| Compound | System | Functional | Remark | ECN_av(Y) | Average length of the bonds formed by yttrium [Å] | Average Bader charge of Y [e] | d_min(Y–Y) [Å] | Shortest Y–V_O distance [Å] | Average change in bond vectors far from the dopants [Å] |
|---|---|---|---|---|---|---|---|---|---|
| isolated TiO₂(101) slab of 6 cation layers cleaved from bulk anatase (I41/amd) | 2×1 cell, bare, doped with 2 Y for Ti and 1 O vacancy per 39 Å² cell, dopants in the middle layers | r²SCAN+rVV10 | not checked against measurements | 5.55 | 2.247 | 2.26 | 3.47 | 0.94 | 0.06 |
| a free-standing (111) film of 6 cation layers cut from polar orthorhombic (Pca21) ZrO2 | polar axis c, 1×2 cell, with 2 × (OH⁻ added on the positive face and H⁺ added on the negative face), doped with 2 Y for Zr and 1 O vacancy per 92 Å² cell, dopants in the outermost cation layer at the polarization's positive face | r²SCAN+rVV10 | not checked against measurements | 5.95 | 2.311 | 2.27 | 7.28 | 3.68 | 0.00 |